Calculations on vanadium incorporated on the zirconium sublattice in ZrGe2N4 [Cc, no. 9] (1 out of 4) with HSE06 yield a lattice constant a of 6.410 Å, a cell length b of 9.895 Å, a c lattice constant of 5.843 Å, an average distance from the dopant site to its 6 nearest neighbors of 2.193 Å and a relative variation of the volume per atom of -1.693 %.

Calculations on a (11-20)-oriented surface of Co2Pd2Ni [R3m, no. 160] (6.5 Å thick film) with HSE12s (remark: doubtful: the run may have ended in a false, metastable or unconverged electronic or spin state) yield a density of states within about 0.2 eV of the Fermi energy of 0.219 states/eV per atom, a spin polarisation in the vicinity of the Fermi level of 7.64 % and a largest local magnetic moment (spin contribution) of 2.410 Bohr magnetons.

Calculations on the (11-20) surface of Ga4AlPSb4 [R3m] (4.2 Å film) with PBEsol yield a valence band maximum below the vacuum level of 5.03 eV.

Calculations on Ga2SnI6 [R3, no. 146] with DD-PBE0 yield a calculated largest energy gap near the Fermi level of 3.090 eV and a calculated gap between the highest occupied and lowest unoccupied levels of 3.090 eV.

With r2SCAN, we obtain for a (010)-oriented surface of MnFeGe [Pmmn, no. 59] (5.7 Å thick film) a magnetic moment per atom of 2.14 μ_B/atom.

Calculations on the neutral magnesium vacancy (V_{Mg}) in MgAc2O4 [I4/mmm, no. 139] (35-site supercell) with MS-PBEl yield a calculated largest energy gap near the Fermi level of 2.510 eV and a calculated gap between the highest occupied and lowest unoccupied levels of 0.000 eV.

Calculations on cesium incorporated on the rubidium sublattice (Cs_{Rb}) in cubic perovskite RbUO3 (1 out of 8) with LDA+U (remark: doubtful) yield a calculated largest energy gap near the Fermi level of 2.830 eV.

Calculations on NiPd2Si4 [C2/m, no. 12] with r2SCAN-L yield a reflectance at 589 nm of 53.90 %, a n at 589 nm of 3.284, an Im(ñ) at 589 nm of 3.185, a n at 193 nm of 1.443 and an Im(ñ) at 193 nm of 2.358.

With WC, we obtain for the (11-20) surface of MnPbTeO6 [P312] (10.2 Å film) (remark: not the ground state) a valence band maximum below the vacuum level of 5.87 eV.

Calculations on ordered Rb0.5K0.5FeSe2 [C2, no. 5] with PBEsol yield a largest local magnetic moment (spin contribution) of 2.721 Bohr magnetons.

Calculations on Lu substituting for Gd in M-type GdTaO4 [C2/c] (1 in 4) with PBEsol yield a cell spin magnetic moment of 21 Bohr magnetons and a largest local magnetic moment (spin contribution) of 6.869 Bohr magnetons.

Calculations on a two-dimensional structure of VOBr2 [Immm, no. 71] (2-layer stack) with HISS (remark: doubtful: this k-mesh is coarse for a metal) yield a valence band maximum below the vacuum level of 7.70 eV.

Calculations on sulfur incorporated on the nitrogen sublattice (S_{N}) (site 2 of 6) in Hf4Ti3CN6 [R3m, no. 160] (5.56% S doping) with PBEsol yield a density of states within about 0.4 eV of the Fermi energy of 0.347 states/eV per atom.

Calculations on chlorine incorporated on the oxygen sublattice (Cl_{O}) (site 2 of 7) in Mg4Zn3O7 [Imm2, no. 44] (14.3% Cl doping) with HSE06 yield a calculated largest energy gap near the Fermi level of 0.466 eV and a calculated gap between the highest occupied and lowest unoccupied levels of 0.000 eV.

Calculations on a two-dimensional structure of MnTe2 [P-3m1, no. 164] (1-layer) with r2SCAN+rVV10 yield a density of states within about 0.2 eV of the Fermi energy of 0.380 states/eV per atom, a spin polarisation in the vicinity of the Fermi level of 78.26 %, a largest local magnetic moment (spin contribution) of 3.644 Bohr magnetons and an orbital contribution to the magnetic moment of the most magnetic element of 0.063 Bohr magnetons.

With HISS+SOC, we obtain for the (001) surface of Hf2N [Pnnm] (4.8 Å film) a calculated energy gap of 0.00 eV.

Calculations on germanium incorporated on the indium sublattice (Ge_{In}) in Ag3In [C2/m, no. 12] (1 out of 8) with r2SCAN+SOC (remark: doubtful: it includes the strain energy of another functional's geometry) yield an energy of substitution of 0.87 eV.

With PBEsol, we obtain for the (100) surface of KSnBr3 [Cmcm] (4.3 Å film) a valence band maximum below the vacuum level of 5.12 eV.

Calculations on Lu2PdPtSi2 [Pc, no. 7] with PET-MAD-S 1.6 (machine-learned potential) yield an atomic volume of 18.9 Å^3/atom.

Calculations on AlSe [R-3m, no. 166] with DD-RSH-CAM yield a calculated energy gap of 2.28 eV.

Calculations on ordered WS1.5Te0.5 [P2/m, no. 10] with r2SCAN+D3(BJ) yield a calculated energy gap of 0.77 eV.

Calculations on vanadium incorporated on the titanium sublattice in Ba3HfTi2O9 [P-3m1, no. 164] (1 out of 4) with r2SCAN (remark: doubtful: the cell's symmetry or starting geometry may have kept it from a lower structure) yield an energy of substitution of 2.47 eV.

Calculations on Na substituting for Ba (site 2 of 2) in BaTiO3 [C2221] (1 in 6) with r2SCAN yield an energy of substitution of 4.97 eV.

Calculations on gallium incorporated on the sulfur sublattice (Ga_{S}) in K2SCl6 [C2/m, no. 12] (1 out of 4) with HSE06 yield a calculated largest energy gap near the Fermi level of 2.791 eV and a calculated gap between the highest occupied and lowest unoccupied levels of 0.000 eV.

With PBEsol, we obtain for Ge substituting for Al (site 3 of 3) in Ba2Ag3Al4Sn [C222] (1 in 12) a density of states within about 0.4 eV of the Fermi energy of 0.515 states/eV per atom.

Calculations on a two-dimensional structure of SiC [R3m, no. 160] (2-layer stack) with r2SCAN+rVV10 yield a mh* (harmonic average over directions) of 1.283 m_e.

With LDA, we obtain for MnFe3PdNi [Pm] a density of states within about 0.4 eV of the Fermi energy of 1.216 states/eV per atom and a spin polarisation in the vicinity of the Fermi level of -31.31 %.

With HISS, we obtain for a neutral gallium antisite on the magnesium site (Ga_{Mg}) in MgScIr4Ga2 [P4/mmm, no. 123] (32-site supercell) a density of states within about 0.4 eV of the Fermi energy of 0.109 states/eV per atom.

Calculations on a (110)-oriented surface of CoAgCu4 [P4mm, no. 99] (5.5 Å thick film) with r2SCAN yield an electron work function of 4.49 eV.

With r2SCAN, we obtain for a neutral titanium antisite on the gallium site (Ti_{Ga}) in MgTi2FeIr2Ga2 [P-4m2, no. 115] (supercell size: 32 atoms, reference: pure elements) a defect formation enthalpy ΔHf of -0.05 eV.

With PET-OMAD-S (machine-learned potential), we obtain for Pb2Cd2SnSe5 [R-3m] (remark: without LO-TO splitting) a maximum zone-center phonon frequency (no LO-TO splitting) of 159 cm-1.

With LAK, we obtain for Hf9TaNb2O3 [P-3m1, no. 164] (remark: doubtful: it includes the strain energy of another functional's geometry) a mixing enthalpy with respect to Pm-3m Hf3NbO and Pm-3m Hf3TaO of -0.754 meV atom⁻¹.